Compound & Space group & System & Theory & Calculated energy band gap [eV] \\
\hline
BeGe2O5 & Pnnm & - & HSE06 & 5.1 \\
Bi$_{2}$SbTe$_{3}$ & P$\bar{3}$m1 & - & r2SCAN+D4 & 0.0 \\
cesium uranate (Cs$_{2}$UO$_{4}$) & Pbam & - & HSE06 & 4.1 \\
Cs2Li2Cu2Te3 & I-4m2 & - & HSE06+D3 & 1.7 \\
BiMg$_{2}$KTe & Pnma & start: r²SCAN & GW (G0W0 from r2SCAN) & 2.0 \\
calcium triflate (CaC$_{2}$S$_{2}$O$_{6}$F$_{6}$) & R$\bar{3}$ & - & HSE06 & 8.6 \\
SnHf$_{3}$O$_{8}$ & P2/c & - & HSE06 & 5.8 \\
RuTaMg$_{2}$ & P4/nmm & - & r²SCAN & 0.0 \\
ZnGe$_{2}$P$_{2}$ & I4$_{1}$/amd & - & HSE06 & 0.2 \\
Ti$_{8}$Ge$_{15}$WO$_{48}$ & P1 & - & HSE06 & 1.6 \\
Cu2Ga3Al3TeS9 & P1 & - & HSE06 & 2.7 \\
Th$_{2}$SiO$_{6}$ & C2/c & - & HSE06 & 6.1 \\
Mg8MoSn7Sb15I & P1 & - & HSE06 & 0.6 \\
Ta$_{2}$ZrO$_{7}$ & Cm & - & HSE06 & 4.5 \\
Sr3As2S6 & P21/c & - & HSE06 & 2.7 \\
Be$_{4}$Si$_{3}$BC$_{3}$N & R3m & - & HSE06 & 1.4 \\